Cl occupying the oxygen site in a-InGaZnO4 cooled from the melt at 270 K/ps (where the removed O had bonds to Ga (1.83 Å), Zn (2.02 Å) and In (2.14 and 2.21 Å)) was studied in DFT (r2SCAN) (remark: a learned potential made the glass; not checked against measurements; one site in one model), where its energy change on filling the oxygen vacancy from ½Cl2 (charge 0 before and +1 after, Fermi level at the conduction band edge, negative if favourable) equals -1.62 eV and its energy change on filling the oxygen vacancy from ½Cl2 (charge +2 before and +1 after, Fermi level at the conduction band edge, negative if favourable) equals -1.44 eV.
Within HISS, one F atom replacing one O atom in amorphous In-Ga-Zn oxide (In:Ga:Zn atomic ratio 10:1:1) (oxygen position formerly bound to one gallium (1.84 Å) and two indium atoms (2.04, 2.14 Å)) (remark: a learned potential made the glass; not checked against measurements; one site in one model) is found to have an energy change on filling the oxygen vacancy from ½F2 (charge 0 before and +1 after, Fermi level at the conduction band edge, negative if favourable) of -4.02 eV and an energy change on filling the oxygen vacancy from ½F2 (charge +2 before and +1 after, Fermi level at the conduction band edge, negative if favourable) of -4.60 eV.
Within DFT (r2SCAN), the F-for-O substitution in amorphous In-Ga oxide with 1 In to every 2 Ga (on the oxygen site formerly bound to gallium at 1.85 and 2.21 Å and to indium at 2.12 and 2.19 Å) (remark: a learned potential made the glass; not checked against measurements; one site in one model) is found to have an energy change on filling the oxygen vacancy from ½F2 (charge 0 before and +1 after, Fermi level at the conduction band edge, negative if favourable) of -4.46 eV and an energy change on filling the oxygen vacancy from ½F2 (charge +2 before and +1 after, Fermi level at the conduction band edge, negative if favourable) of -4.83 eV.
F on O's site in amorphous In-Ga-Zn oxide (In:Ga:Zn = 1:1:2) (at an O site originally bonded to Ga at 1.84 Å, Ga at 1.88 Å, Zn at 1.97 Å) was studied in HSE06 (relaxed in HSE06) (remark: a learned potential made the glass; not checked against measurements; one site in one model; includes a lasting rearrangement of the glass), where its energy change on filling the oxygen vacancy from ½F2 (charge 0 before and +1 after, Fermi level at the conduction band edge, negative if favourable) equals -4.61 eV and its energy change on filling the oxygen vacancy from ½F2 (charge +2 before and +1 after, Fermi level at the conduction band edge, negative if favourable) equals -3.90 eV.
Within DFT (r2SCAN), one N atom replacing one O atom in amorphous In-Ga-Zn oxide (In:Ga:Zn atomic ratio 2:1:3) (at an O site with original bond lengths of 1.88 and 1.92 Å (Zn–O) and 2.04 Å (In–O)) (remark: a learned potential made the glass; not checked against measurements, and a related check on crystals missed; one site in one model) is found to have an energy change on filling the oxygen vacancy from ½N2 (charge 0 before and -1 after, Fermi level at the conduction band edge, negative if favourable) of 1.32 eV and an energy change on filling the oxygen vacancy from ½N2 (charge +2 before and -1 after, Fermi level at the conduction band edge, negative if favourable) of 1.32 eV.
N on O's site in amorphous Ga-Zn oxide (Ga:Zn = 5:1) (at an O site originally bonded to Ga at 1.87 Å, Ga at 1.93 Å, Ga at 1.95 Å) was studied in hybrid DFT (HSE06) (remark: a learned potential made the glass; not checked against measurements, and a related check on crystals missed; one site in one model), where its energy change on filling the oxygen vacancy from ½N2 (charge 0 before and -1 after, Fermi level at the conduction band edge, negative if favourable) equals -0.85 eV and its energy change on filling the oxygen vacancy from ½N2 (charge +2 before and -1 after, Fermi level at the conduction band edge, negative if favourable) equals -1.63 eV.
one N atom replacing one O atom in amorphous In-Ga-Zn oxide (In:Ga:Zn atomic ratio 3:1:1) (where the removed O had bonds to Ga (1.86 Å), Zn (2.06 Å) and In (2.34 and 2.48 Å)) was studied in DFT (r2SCAN) (remark: a learned potential made the glass; not checked against measurements, and a related check on crystals missed; one site in one model), where its energy change on filling the oxygen vacancy from ½N2 (charge 0 before and -1 after, Fermi level at the conduction band edge, negative if favourable) equals 0.72 eV and its energy change on filling the oxygen vacancy from ½N2 (charge +2 before and -1 after, Fermi level at the conduction band edge, negative if favourable) equals 2.73 eV.
one F atom replacing one O atom in amorphous In-Ga-Zn oxide (In:Ga:Zn atomic ratio 2:1:2) (O site originally coordinated by Ga (1.90 Å) and three Zn (2.05, 2.05 and 2.05 Å)) was studied in hybrid DFT (HSE06) (remark: a learned potential made the glass; not checked against measurements; one site in one model), where its energy change on filling the oxygen vacancy from ½F2 (charge 0 before and +1 after, Fermi level at the conduction band edge, negative if favourable) equals -5.09 eV and its energy change on filling the oxygen vacancy from ½F2 (charge +2 before and +1 after, Fermi level at the conduction band edge, negative if favourable) equals -4.17 eV.
the N-for-O substitution in amorphous In-Zn oxide with 1 In to every 5 Zn (at an O site with original Zn–O bond lengths of 1.93, 1.99, 2.04 and 2.07 Å) was studied in hybrid DFT (HSE06) (remark: a learned potential made the glass; not checked against measurements, and a related check on crystals missed; one site in one model), where its energy change on filling the oxygen vacancy from ½N2 (charge 0 before and -1 after, Fermi level at the conduction band edge, negative if favourable) equals 0.93 eV and its energy change on filling the oxygen vacancy from ½N2 (charge +2 before and -1 after, Fermi level at the conduction band edge, negative if favourable) equals 1.80 eV.
one N atom replacing one O atom in amorphous In-Ga-Zn oxide (In:Ga:Zn atomic ratio 2:3:1) (at an O site with original bond lengths of 1.84 and 1.87 Å (Ga–O) and 2.07 Å (In–O)) was studied in HSE06 (relaxed in HSE06) (remark: a learned potential made the glass; not checked against measurements, and a related check on crystals missed; one site in one model; the glass itself moved as HSE06 relaxed it), where its energy change on filling the oxygen vacancy from ½N2 (charge 0 before and -1 after, Fermi level at the conduction band edge, negative if favourable) equals 0.23 eV and its energy change on filling the oxygen vacancy from ½N2 (charge +2 before and -1 after, Fermi level at the conduction band edge, negative if favourable) equals -1.47 eV.
Within HISS, one N atom replacing one O atom in amorphous In-Ga-Zn oxide (In:Ga:Zn atomic ratio 5:1:3) (oxygen position formerly bound to gallium (1.79 Å), zinc (1.88 Å) and indium (2.10 Å)) (remark: a learned potential made the glass; not checked against measurements, and a related check on crystals missed; one site in one model) is found to have an energy change on filling the oxygen vacancy from ½N2 (charge 0 before and -1 after, Fermi level at the conduction band edge, negative if favourable) of 1.10 eV and an energy change on filling the oxygen vacancy from ½N2 (charge +2 before and -1 after, Fermi level at the conduction band edge, negative if favourable) of 1.10 eV.
Within HSE06 (relaxed in HSE06), Cl on O's site in amorphous In-Ga oxide (In:Ga = 1:5) (at an O site originally bonded to Ga at 1.87 Å, Ga at 1.91 Å, Ga at 1.92 Å) (remark: a learned potential made the glass; not checked against measurements; one site in one model) is found to have an energy change on filling the oxygen vacancy from ½Cl2 (charge 0 before and +1 after, Fermi level at the conduction band edge, negative if favourable) of -1.43 eV and an energy change on filling the oxygen vacancy from ½Cl2 (charge +2 before and +1 after, Fermi level at the conduction band edge, negative if favourable) of -1.17 eV.